hydroxylated α-cristobalite SiO2(101) (single silanols, 4.9 OH/nm²), C atom (in CH3AlClO3; bonded to 2 H, O and Al) of the adsorbed product of the step O-AlMeCl* + O3 → O-AlCl(CH2-OOOH)* (earlier: AlMe2Cl monomer binds at O-H and loses Me as CH4), surface coverage 0.61 nm⁻²
functional: r2SCAN ΔSCF on r2SCAN+rVV10 geometries
remark: its lab check passed, but had no case like this; the product may have lower forms
E_B(C 1s) (adsorbate-free surface E_vac = 0, calibrated to one experimental line): 291.03 eV